Calculated properties

Task: estimate the r²SCAN+rVV10 result for HfI4 adsorbed on bare TiN(100) (coverage 0.86 per nm², intact) (remark: this method missed its lab check).
Answer: adsorption energy, defined as E(adsorbate/surface) − E(surface) − E(free adsorbate) -3.92 eV

Task: estimate the optB88-vdW//rev-vdW-DF2 result for SiI2* on Si-terminated TiSi2(021) (C49 phase, cell with a < c < b) (remark: the same calculation in rev-vdW-DF2 missed its lab check; an adsorbate has partly split; some starts fell apart, so it may be short-lived).
Answer: energy of adsorption (negative = exothermic) -2.27 eV and formation energy (gas-phase references: HI, SiH4, H2) -2.39 eV

Q: What does LAK + Landauer transport give for interstitial O at the asymmetric 35.4° grain boundary (1 -4 1)/(-11 -4 5) (Σ27) in bcc Mo (site ranked 8 of 87 from the most stable by a learned potential, 0.79 solute atoms per nm²) (remark: the same calculation in r2SCAN missed its lab check on pure metals' clean boundaries)?
A: The excess specific resistance relative to the clean boundary is 0.037 fΩ m², the resistance–area product (RA) is 1.03 fΩ m², the average electron reflection coefficient, incident from the (1 -4 1) grain is 55.3 %, the average electron reflection coefficient, incident from the (-11 -4 5) grain is 54.4 % and the ballistic Landauer conductance per unit area is 0.5307 ×10¹⁵ S/m².

Task: estimate the r²SCAN+rVV10 result for a surface Ge atom (bonded to H and 2 Ge, and to N of the adsorbate; level with the adsorbate-free surface's top heavy atom) beside reacted NF3 (split into F2N (on Ge) and F (on Si)) on dimerized (100) surface of Si0.5Ge0.5 with (2×1) periodicity and one hydrogen atom adsorbed on each dimer atom (coverage 0.82 per nm²) (remark: one random arrangement of the alloy; other products may be lower).
Answer: bonded Ge–H distance 1.54 Å, bond distance R(Ge–Ge) 2.43 Å and substrate–adsorbate bond distance d(Ge–N) 1.98 Å

Q: What does PBEsol give for a substitutional Sc impurity at the Co site (Sc_{Co}) in fluorite-type cobalt disilicide (remark: not checked against measurements)?
A: The algebraically smallest eigenvalue of P_ij, the elastic dipole tensor (positive if the crystal expands) is 3.2 eV, the P_2, elastic dipole tensor eigenvalue with P_1 ≤ P_2 ≤ P_3 (positive for expansion) is 25.0 eV and the largest principal value of the elastic dipole tensor (positive for lattice expansion) is 25.0 eV.

Task: estimate the ωB97M-V//r²SCAN+rVV10 result for the reaction [C5H7O2]* + Hf(NEtMe)4 → NEtMe* + [C5H7O2]Hf(NEtMe)3* (Hf(NEtMe)4 = tetrakis(ethylmethylamido)hafnium) at a full inhibitor layer of acetylacetone (enol) (bound by Hacac + OH* → C5H7O2* + H2O; 3.3 per nm²), less one molecule per cell, on amorphous HfO2 surface with an OH density of 6.7 nm⁻² (1.19 nm² cell) (remark: not checked against measurements; from a constrained structure, not a true saddle; one patch of a glass that a learned potential made).
Answer: transition-state energy referenced to the reactants at infinite separation 1.15 eV

Q: What does transition-state theory on HSE06-D3(BJ)//r²SCAN+rVV10 give for H2 adsorbed on amorphous Si3N4 with 4.3 NH2 and 4.3 NH per nm², carrying the product of Ru(chd)(CO)3 → Ru(chd)(CO)2* + CO (1.16 nm² cell, gas at 10 Pa) (remark: not checked against measurements; one patch of a glass that a learned potential made; the slab has a lower form)?
A: The log10 of the equilibrium fractional coverage of the molecular (non-dissociated) precursor state at 250 °C, ignoring its reactions is -7.0.

Q: What does ωB97M-V//r²SCAN+rVV10 give for H2 adsorbed on the hydroxylated α-Al2O3 (0001) surface (15.3 bridging OH nm⁻²) (coverage 0.73 per nm², intact) (remark: not checked against measurements)?
A: The adsorption energy, defined as E(adsorbate/surface) − E(surface) − E(free adsorbate) is -0.09 eV.

Task: estimate the HSE06 ΔSCF on r²SCAN geometries result for an O atom (of a hydroxyl; neighbours Ga at 1.91 Å (which has 4 O), Zn at 2.08 Å (5 O), In at 2.57 Å (6 O); H at 0.997 Å; 1.0 Å from the defect) at interstitial H (charge +1; as a hydroxyl; nearest metals Ga at 2.3 Å, Ga at 2.5 Å, Zn at 2.7 Å, Ga at 3.3 Å and In at 3.3 Å) in amorphous mixed oxide of indium, gallium and zinc in the atomic proportions 2:1:2 (remark: a learned potential made the glass; includes a lasting rearrangement of the glass; without the cell's charged background, about 0.2 eV higher per unit of positive charge).
Answer: O 1s chemical shift in binding energy, referenced to the average of all O sites in the defect-free film 1.62 eV

Task: estimate the HSE06 ΔSCF on r²SCAN geometries result for a Ga atom (with a share of the trapped electrons; neighbours O at 1.92, 1.94 and 1.97 Å; nearest metal Ga at 2.87 Å; 1.43 Å from the defect) at an O vacancy (charge 0; the missing O was bonded to 4 Ga; nearest metals Ga at 1.4 Å, Ga at 2.0 Å, Ga at 2.1 Å, Ga at 2.2 Å and Ga at 3.4 Å) in a-Ga2O3 (remark: not checked against measurements; a learned potential made the glass).
Answer: Ga 2p chemical shift in binding energy, referenced to the average of all Ga sites in the defect-free film -1.01 eV

Task: estimate the TASK on r²SCAN geometries result for InP:Ge (F-43m, [Ge] = 1.2×10²¹ cm⁻³, 6.25% of the P sublattice) (periodic array of neutral dopants, at the undoped r2SCAN+rVV10 lattice, no spin-orbit coupling) (remark: not checked against measurements).
Answer: ΔE on doping of the lowest split VBM level -0.610 eV, weight of the lowest split VBM level in the spectral function 15 %, dopant-induced energy shift of the second-lowest-lying state split from the valence-band edge 0.301 eV and spectral weight carried by the second-lowest component of the split valence band maximum 84 %

Q: What does rev-vdW-DF2 give for the fragmentation of surface-bound Ru(CH2C(CH)CH2) into adsorbed atomic ruthenium and adsorbed CH2C(CH)CH2 on the aluminum-terminated RuAl(100) facet (remark: this method missed its lab check)?
A: The barrier height from the adsorbed reactant to the transition state is 0.81 eV.